Simulation summary

ωB97X-D3(BJ) run on reactant complex of the gas-phase oxygen transfer Ru(CH3)Cp(CO) + N2O → RuO(CH3)Cp(CO) + N2, multiplicity: singlet finished: entropy relative to the separated reactants at 298 K and 1 bar = -146.4 J/(mol K), Hirshfeld charge of the first reactant fragment = -0.13 e
r2SCAN with HSE06 band edges run on ordered Ga0.75Al0.25P (space group #215), Pd_i center, ordered alloy, under the most favorable growth conditions for the defect, Δμ_Pd = -0.74 eV relative to the elemental phase (remark: a lower state may be missing; the defect may not keep this charge in a larger cell; an unsure finite-size correction; not checked against measurements) finished: formation energy at the VBM for charge state +3 = 2.78 eV
ωB97M-V/SMD//B3LYP-D4 with 12 explicit outer waters run on reduction of aqueous [VOF(OH)(H2O)3] by one electron and one H⁺ to give [VF(OH)2(H2O)3] (remark: the method's mean absolute error on like measurements is 0.19 V; a structure keeps a stray imaginary mode) finished: E⁰ vs. standard hydrogen electrode = 0.68 V
r2SCAN run on amorphous In-Ga-Zn oxide (In:Ga:Zn = 1:3:2), O atom (bonded to 2 In and 1 Zn at 2.00 to 2.04 Å), defect-free, quenched sample 6 (remark: such values missed their lab check; a learned potential made the glass) finished: oxygen-17 quadrupolar coupling C_Q = 5.71 MHz, electric-field-gradient (EFG) asymmetry η = 0.40